DFT results

Calculations on perovskite SrHfO3 with 2 Nd for Sr and 1 Sr vacancy in 8 formula units (lowest arrangement found, stress-free, space group Pm, pseudocubic axes a ≤ b ≤ c, single domain at 0 K and fixed strain) with DFT (LDA) (remark: the same calculation in r2SCAN+rVV10 missed its lab check) yield an avg. static dielectric constant κ of 24.1, a zero-frequency relative permittivity along a of 26.3, a static relative permittivity along the b axis of 23.7 and a c-axis static dielectric constant of 22.4.